Calculated properties

| Compound | System | Method | Remark | Result |
|---|---|---|---|---|
| gas-phase dissociative ionization e⁻ + GaH3(PMe3) → GaH2(PMe3)⁺ + H + 2 e⁻ | - | r2SCAN-D4//ωB97X-D3(BJ) | not checked against measurements | thermochemical threshold E_th(0 K) 8.69 eV |
| gas-phase reaction P(OH)2 → P(OH) + OH | - | a collision-limit estimate on CCSD(T)//PBE0-D3(BJ) | not checked against measurements | maximum possible log10 k∞ at 200 °C, k∞ in s⁻¹ -26.2; maximum possible log10 k∞ at 300 °C, k∞ in s⁻¹ -18.7; maximum possible log10 k∞ at 400 °C, k∞ in s⁻¹ -13.4 |
| hexagonal gallium nitride | gallium interstitial, total magnetization (μB): 1 for q = +2, 0 for q = +1 | r2SCAN + one-dimensional multiphonon theory with HSE06 coupling | one vibration describes it poorly; from an extrapolated curve; near or past the s-wave limit, so it only shows fast capture; such values missed their lab check badly, and real capture can be far faster | direct multiphonon-emission cross section for conduction-band electron capture at 300 K, q = +2 5.4e-12 cm² |
| antipolar o-Hf0.5Zr0.5O2 (Pbca) with 6.25% Ga cation substitution compensated by 1.56% vacancies on the O sublattice | epitaxial constraint: polar phase (001), biaxial strain +3%, orientation of lowest energy for this phase, 1 SQS, Hf15Zr15Ga2O63 | GGA-PBEsol | not checked against measurements | smallest of the three pseudocubic lattice parameters 4.877 Å; intermediate axis length of the pseudocubic unit cell 5.174 Å; longest cell edge in the pseudocubic setting 5.392 Å |